Crystal, Case, Theory, Remark, Result
CH₃C(CH)CH₂_ads on ruthenium (101̄5), -, r2SCAN+rVV10//rev-vdW-DF2, the same calculation in rev-vdW-DF2 missed its lab check, "formation energy (reference species: CH₄(g), H₂(g)) 2.43 eV"
NH2 adsorbed on Mo(110) precovered with 7.1 CO per nm², 1.12 nm² cell, r2SCAN+rVV10//rev-vdW-DF2, the same calculation in rev-vdW-DF2 missed its lab check on clean surfaces, "formation energy (reference species: NH₃(g), H₂(g)) -1.36 eV; adsorption energy relative to that on the clean surface (positive = destabilized) -0.06 eV"
chlorine interstitial in low-density a-InGaZnO₄ with a density of 4.75 g cm⁻³, "at a site where it relaxes in charge state -1 to a chloride ion with one Cl–Zn bond of 2.28 Å and two Cl–In bonds of 2.83 and 2.98 Å, Fermi level at the CBM, relative to ½Cl₂", HISS, a learned potential made the glass; not checked against measurements; one site in one model, formation energy at charge -1 -2.34 eV
cyclo[C(CH2CH3)CH2CH2CH2CH2] adsorbed on Rh(211), -, r2SCAN+rVV10//rev-vdW-DF2, the same calculation in rev-vdW-DF2 missed its lab check; the slab's lower magnetic state isn't used, "formation energy (reference species: CH₄(g), H₂(g)) 4.34 eV"
CH₃C(CH)OH_ads on iridium (211), -, rev-vdW-DF2, this method missed its lab check, E_f [CH₄(g)/H₂O(g)/H₂(g) reference] 1.64 eV